Compound, Space group, Functional, Result
KCuZrSe3, Cmcm, DFT (r2SCAN), band-gap shift per unit pressure -10.2 meV/GPa; calculated V(dE_g/dV) 0.34 eV; calculated direct-gap volume deformation potential a_V 0.34 eV; bulk modulus B 33.3 GPa
CaMgSi2, Pnma, DFT (r2SCAN), "Drude plasma frequency 2.14 eV; rms Fermi velocity ⟨v_F²⟩^(1/2) 4.42 ×10⁵ m/s; resistivity–mean free path product (ρλ) 51.2 ×10⁻¹⁶ Ω m²; ω_p,min 2.06 eV; plasma frequency along the direction where it is highest 2.22 eV; ρλ product along the best axis 44.5 ×10⁻¹⁶ Ω m²"